Simulation summary

At the r2SCAN+U level, SnNi3Li4O8 (C2/m) shows a ρ_calc of 5.15 g/cm^3 and a decomposition energy (negative if stable) of 23 meV per atom. According to PBEsol+DMFT at 600 K with a fixed double counting, rhombohedral Ni3S2 (double counting: fixed, kelvin: 600) has a share of the density of states projected onto magnetic ions at the poorer gap edge in dynamical mean-field theory (0 if there is no gap or a wide band sets it) of 0.0 %. According to DFT (r2SCAN), NbHf2BiO8 (P1) has a ρ_calc of 8.69 g/cm^3, a decomposition energy (negative if stable) of 55 meV per atom and a cohesive energy of 6.68 eV per atom. According to DFT-PBE, Rh3La4 (I-43d) has a heat of formation of -0.68 eV per atom. At the DFT (r2SCAN) level, Pb2Nb3O9 (P4/mmm) shows a volume of 13.8 Å³ per atom. According to DFT (r2SCAN), OsRe2U2 (R-3m) has a volume of 18.0 Å³ per atom. According to DFT (r2SCAN), RbCr(C2O4)2·2H2O (C2/m) has a ρ_calc of 2.37 g/cm^3, a decomposition energy (negative if stable) of 38 meV per atom and a cohesive energy of 5.02 eV per atom. According to DFT (r2SCAN), CuK2Sb (Cmcm) has a theoretical energy band gap of 1.33 eV. According to DFT (r2SCAN), Mn2Fe2GaN5 (C2) (remark: the magnetic order is undecided) has a largest atomic magnetic moment of 3.14 Bohr magnetons, a magnetisation μ0M of 0.00 T and an abs((N_↑ − N_↓)/(N_↑ + N_↓)) at EF of 0.0 %. According to r2SCAN+U, GaFeCl6 (P2/c) has a magnetic moment per atom of 0.00 μB per atom. According to DFT (r2SCAN), RhRuLiSb (P4/nmm) has a B0 of 173 GPa. According to r2SCAN+rVV10, Hg3Tl2Ge2Te8 (C2) has a magnetic moment per atom of 0.00 μB per atom.